crystal  case  functional  minimum interatomic distance between H of the adsorbed molecule and Si of the substrate surface [Å]
Si(110):H with one Si–H bond per top-layer atom  bis(cyclopentadienyl)ruthenium adsorbed, simulation cell cross-section 1.25 nm²  r2SCAN+rVV10  3.20